Computed values

the decomposition of adsorbed SiBrN(CH3)2 to adsorbed SiN(CH3)2 and adsorbed Br on silicon-terminated HfSi(210) (indexed with b < c < a) was studied in r2SCAN+rVV10//rev-vdW-DF2 (remark: the same calculation in rev-vdW-DF2 missed its lab check), where its Ea from the adsorbed reactant equals 0.09 eV.
the reaction Ru(C2H5)Cp(CO)2* → Ru(CH3CH)Cp(CO)2* + H* on Ru(10-15) precovered with 11.8 H per nm² (A = 1.69 nm²) was studied in RPBE//rev-vdW-DF2 (remark: the reactant is unbound in this method, so this means little; the top lies below the separated reactants or products), where its Ea from the adsorbed reactant equals -0.06 eV.
Within rev-vdW-DF2, the reaction SiH2F* → SiHF* + H* on Co/Si-terminated CoSi2(110) (remark: this method missed its lab check) is found to have an Ea from the adsorbed reactant of 0.13 eV.
the reaction Rh(CH2CHCHCH2)(Cp)* → Rh(cyclo[CCHCHCHCH])(CH2CHCHCH2)* + H* on Rh(211) precovered with 11.2 H per nm² (A = 1.78 nm²) was studied in optB88-vdW//rev-vdW-DF2 (remark: the same calculation in rev-vdW-DF2 missed its lab check on clean surfaces' barriers), where its Ea from the adsorbed reactant equals 0.55 eV and its transition-state energy referenced to the vapour-phase reactant equals -2.12 eV.